| Crystal | Symmetry | Method | Volume [Å³ per atom] |
|---|---|---|---|
| TaIrGe | P6̄m2 | rSCAN | 15 |
| SrRuNiO₆ | P312 | r2SCAN | 13 |